Calculated properties

Calculations on a Cd-for-Ga substitution (Cd_{Ga}) in GaN (charge 0, spin 1/2, about Cs symmetry, nucleus: Ga with 4 N at 1.94 to 1.95 Å, 3.52 Å from the atom with the most spin) with DD-PBE0 on HSE06 geometries yield a ⁶⁹Ga quadrupole coupling constant of -1.48 MHz and an integrated spin magnetization in the atom's Voronoi volume of -0.002 electrons. With r²SCAN, we obtain for PtAl2 (space group Fm-3m) (fluorite-type structure, under a constant hydrostatic pressure of 8 GPa, in shear on (001) along [110], other stresses relaxed, stress and strain counted from the hydrostatic state) a stiffness of the softest long-wavelength acoustic mode at a shear strain of 7% of 16.8 GPa. With rev-vdW-DF2, we obtain for Al(Me-amd)Cl2 on the Al-terminated NiAl(100) surface (Me-amd: N,N'-dimethylacetamidinate) (remark: this method missed its lab check) an E_ads (negative if bound) of -3.50 eV and a formation energy referenced to solid Al and gas-phase CH4, NH3, HCl and H2 of -2.55 eV. Calculations on single Cs atom on freestanding 1H-phase MoSe2 monolayer with both Se atoms removed from each of two neighbouring columns (adsorbed state, 77-atom supercell of the sheet) with HSE06+rVV10 on r2SCAN+rVV10 geometries yield a highest occupied molecular orbital (HOMO) energy with respect to the vacuum on the atom's side of the sheet of -4.56 eV and an ε_LUMO relative to E_vac on the atom's side of -3.70 eV. With rev-vdW-DF2, we obtain for cleavage of SiH2I2* into SiHI2* + H* on a Mo3Si(110) slab terminated by Si and pre-covered by 3.7 PF3 per nm² (cell cross-section 1.35 nm^2) (remark: this method missed its lab check on clean surfaces' barriers; the layer rearranges into a higher form than its reference, and a lower one may exist; the saddle is mainly another motion than the bond's breaking) an ETS − EIS, with the adsorbed reactant as initial state of 0.00 eV, an apparent activation energy relative to the gas-phase reactant of -0.97 eV and a ΔETS relative to the clean surface (gas-phase reference for both) of 0.80 eV. Calculations on the reaction Si-O + HBr → Si-Br + H-O of one molecule with one Si-O bond in glassy Si4O5N2 (attack at the Si of one SiO2N2 unit, 1.62 Å bond picked for low saddle-point energy, leaving O shared by 2 Si with a bridging angle of 132°) with PBE0-D3(BJ) on r2SCAN+rVV10 geometries (remark: a learned potential made the glass) yield a calculated Γ-point band gap of the cell before the molecule is introduced of 6.73 eV and a calculated Eg(Γ) of the cell in the reactant complex of 6.70 eV. With HISS + transition-state theory with r2SCAN prefactors, we obtain for interstitial O in amorphous In-Ga-Zn-O with an In:Ga:Zn atomic ratio of 3:1:1 (site-averaged) (remark: a learned potential made the glass; not checked against measurements; it may sooner change its charge at most sites; a lower hop is often missed) a lg of the lowest-barrier O-O bond exchange rate to another O pair in s⁻¹, charge 0, at 100 °C of -9.9, a lg of the lowest-barrier O-O bond exchange rate to another O pair in s⁻¹, charge 0, at 250 °C of -3.2 and a lg of the lowest-barrier O-O bond exchange rate to another O pair in s⁻¹, charge 0, at 400 °C of 0.5. With rev-vdW-DF2//r2SCAN+rVV10, we obtain for the reaction Li* + F* + Htfac(g) → Li(tfac)* + HF(g) (tfac = trifluoroacetylacetonate) at a top Li atom (originally bonded to 5 F) on LiF(100) facet (1.18 nm^2 surface supercell) (remark: not checked against measurements) a reaction energy of ligand uptake of 0.91 eV.